Calculated properties

lone Mo adatom on the Sn-alloyed W(110) surface, with Sn in 25% of top-layer sites by RPBE (remark: not checked against measurements; the added element's arrangement is assumed) => hopping diffusion barrier in the easiest direction 1.768 eV, barrier for exchange with a surface atom 1.841 eV
Al₃Ni in Pnma by optB88-vdW//rev-vdW-DF2 => formation energy -0.43 eV/atom [measured: formation enthalpy -36 kcal/mol (orthorhombic, 298 K)]
aqueous oxidation of the Si-Si bond of Si(AsH2)(SiH3)(OH)-SiH3 (a cluster model of silicon with arsenic) by HO2⁻, 3 further explicit waters, etchant at 1 mol/L, multistep oxidation by B3LYP-D4/C-PCM (remark: this method missed its lab check) => Gibbs energy rise at 25 °C (between the two points that set ωB97M-V's barrier) 46.7 kJ/mol
aqueous-phase Si–N bond breaking by HF in silicon nitride modeled by the Si(NHSiH₃)F₂-NHSiH₃ cluster, 3 further explicit waters, etchant at 1 mol/L, associative path by r²SCAN-D4/SMD//B3LYP-D4 (remark: this method missed its lab check) => Gibbs energy of the reactant complex relative to the separated reactants (25 °C) 24.6 kJ/mol, Gibbs energy of the first transition state relative to the separated reactants (Si-F forms and 2 H transfers, 25 °C) 33.5 kJ/mol, Gibbs energy of the first intermediate relative to the separated reactants (adduct, 25 °C) 9.5 kJ/mol, Gibbs energy of the second intermediate relative to the separated reactants (adduct, 25 °C) -17.4 kJ/mol, Gibbs energy of the product complex relative to the separated reactants (25 °C) -48.3 kJ/mol
F at the fcc Cu Σ9 (221)[11̄0] symmetric tilt GB, one solute atom per 0.77 nm² by DFT-PBEsol (remark: only its sign in r2SCAN was checked against measurements) => Rice-Wang change in the work of separation per solute atom (negative if embrittling) (solute left where the cleavage finds it) -1.51 eV
Y–Sn pair (neutral atoms, isolated), lowest electronic state found, classical scattering by the repulsive part of the potential, by centre-of-mass energy by scalar-relativistic Hartree-Fock (remark: not checked against measurements) => momentum-transfer cross section (at 100 eV) 5.51 Å², momentum-transfer cross section (at 300 eV) 3.36 Å², momentum-transfer cross section (at 1000 eV) 1.85 Å², momentum-transfer cross section (at 3000 eV) 0.983 Å²
Y,Ce-codoped polar orthorhombic (Pca2_1) Hf₀.₅Zr₀.₅O₂ with Y on 6.25% and Ce on 3.12% of the cation sites and compensating vacancies on 1.56% of the O sites, stress-free, one quasi-random Zr15Hf14Y2CeO63 cell, single domain, axis 1 the long one and 3 along the polarization as counted from fluorite by DFT (LDA) (remark: not checked against measurements) => piezoelectric constant e33 -1.47 C/m², piezoelectric constant e31 -0.72 C/m², piezoelectric constant e32 -1.49 C/m², piezoelectric constant e15 -0.03 C/m², piezoelectric constant e24 0.74 C/m²
a-MoO₃ surface (4.1 OH nm⁻²) representing the native oxide of molybdenum, reaction [C2H5O]* + Hf(NMe2)4 → NMe2* + [C2H5O]Hf(NMe2)3 (Hf(NMe2)4 = tetrakis(dimethylamido)hafnium) at a full inhibitor layer of ethanol (bound by EtOH + OH* → C2H5O* + H2O; 3.4 per nm²), less one molecule per cell,, 1.46 nm² cell by optB88-vdW//r²SCAN+rVV10 (remark: not checked against measurements; a higher saddle may lie on the way; from a constrained structure, not a true saddle; one patch of a glass that a learned potential made) => transition-state energy (relative to the separated reactants) -1.90 eV
(110) surface of CsCl-type NiAl covered by a thin melt-quenched ruthenium film, layer of 34 atoms per nm², mean of 2 samples, 93 Å² surface cell by LAK + Boltzmann transport (remark: the same calculation in r2SCAN missed its lab check on pure metals; a learned potential made the layer; so thin a layer can crystallize, which makes the result depend on the cell; the samples are probably one ordered structure) => diffuseness 1 - p of electron scattering (share of drift momentum lost, 0 if specular) 0.548, added resistivity times thickness per surface of a thick film (averaged over current directions) 7.63 μΩ cm nm, added resistivity times thickness per surface of a thick film (current along [001]) 4.56 μΩ cm nm, added resistivity times thickness per surface of a thick film (current along [1-10]) 10.71 μΩ cm nm
molecular O₂ at an interstitial site in a-In-Zn-O (In:Zn atomic ratio 1:3), at a site beside a void where it rests at charge 0 as a triplet O2 molecule, with O bonded to no metal, and O bonded to Zn at 2.27 Å, Fermi level at the conduction band minimum, against O2 gas by HISS (remark: a learned potential made the glass; not checked against measurements, and a related check on crystals missed; without dispersion; one site in one model) => formation energy (charge 0) 1.34 eV, formation energy (charge -1) -0.08 eV
gas-phase fragmentation of the rearranged Rh(O)H₂⁺ cation to O⁺ and neutral RhH₂ by ωB97M-V//ωB97X-D3(BJ) (remark: not checked against measurements) => dissociation energy at 0 K 8.47 eV
a free-standing (110) film of 2 cation layers cut from tetragonal (P42/nmc) Hf0.5Zr0.5O2, indexed on a 3.6 × 3.6 × 5.2 Å cell, Hf and Zr in alternate planes, in-plane lattice relaxed, with areas as cut, bare, held to its symmetry by LDA on r²SCAN+rVV10 geometries (remark: not checked against measurements; the film left that phase as it relaxed, and what it became depends on the search) => excess energy per surface area (mean of both faces, relative to the crystal) 2.869 J/m², energy relative to the bulk monoclinic (P21/c) phase 2432.5 meV per cation, magnitude of the difference between its faces' vacuum levels 0.01 eV
the second transition state in the aqueous cleavage of the Si-N bond of Si(OSiH3)3-NHSiH3 (a cluster model of silicon oxynitride) by water (helped by H3PO4), 3 further explicit waters, etchant at 1 mol/L, associative path; at this point: H transfer by B3LYP-D4/C-PCM => Si-N distance (bond to the leaving group) 2.017 Å, magnitude of the imaginary frequency 609 cm-1
cluster of 6 Cu atoms on the bare RuAl(110) surface, lowest heaped or upright form by DFT-PBEsol => shortest Cu-Cu distance within the cluster 2.35 Å, shortest distance to a surface Al atom 2.40 Å, net Bader charge on the cluster -0.92 e, net Hirshfeld spin moment on the cluster 0.0 μB, adhesion energy against the free cluster frozen in this shape (positive if bound) 10.69 eV
Ru2Al3 in I4/mmm, Ti on Al's site, the 4e Al site by RPBE (remark: not checked against measurements) => formation energy relative to that of Ti's most stable site (extreme Ru-rich limit, where a native defect costs no energy) 0.18 eV, formation energy relative to that of Ti's most stable site (extreme Al-rich limit, where a native defect costs no energy) 0.18 eV, formation energy relative to that of Ti's most stable site (chemical potentials midway between their two extremes) 0.18 eV
corundum (Al₂O₃), nearest-neighbor Hᵢ–C(Al) pair, charge +2, C1 symmetry by PBEsol at r²SCAN's lattice (remark: may depend on the cell's size and k-points) => bond length H-O (at the defect) 1.043 Å, distance H···O (to the nearest acceptor that the defect's H faces) 1.552 Å, mean distance from C to 3 O neighbours (for the defect's C) 1.293 Å